Calculated properties

r2SCAN molecular dynamics run on rearranged form of bare monoclinic HfO2(001), then modified (O replaced by S: 2.8 per nm²), recoil ejection of HfS from the surface, kick along the outward normal to the group HfS as a whole with ligands that it shared with its neighbours, which has 4 Hf-O, 1 Hf-S and 1 S-Hf bonds to the surface and whose Hf lies 1.16 Å below the highest atom, 1.06 nm² cell at 0 K, one trajectory after a recoil of 18.43 eV, the departing fragment being the kicked atoms with any ligands that hung on them, less any that have broken away finished: retarding force on the leaving fragment at 14.19 fs = 6.15 eV/Å, retarding force on the leaving fragment at 26.15 fs = 5.94 eV/Å, retarding force on the leaving fragment at 41.77 fs = 4.90 eV/Å, retarding force on the leaving fragment at 59.04 fs = 3.83 eV/Å, retarding force on the leaving fragment at 77.04 fs = 3.56 eV/Å, retarding force on the leaving fragment at 101.03 fs = 4.13 eV/Å